| Formula | Space group | Method | Result |
|---|---|---|---|
| CaRhO$_6$I | P312 | DFT-r2SCAN | crystal density 5.231 g/cm³; mean nearest-neighbour distance 1.973 angstrom; cell length a 5.178 angstrom; c-axis length 5.003 angstrom; mean distance d$_{avg}$ of the 6 nearest atoms from the Ca site 2.370 angstrom |
| Ga3NSb2 | Pmm2 | DFT-r2SCAN | crystal density 5.913 g/cm³; mean nearest-neighbour distance 2.261 angstrom; cell length a 3.952 angstrom; b-axis length 12.05 angstrom; c-axis length 5.503 angstrom; mean distance d$_{avg}$ of the 4 nearest atoms from the Sb site 2.630 angstrom |